## α-germanium telluride in R3m, No. 160
RPBE results
C33: 20.5 GPa
C44: 16.9 GPa
C66: 28.6 GPa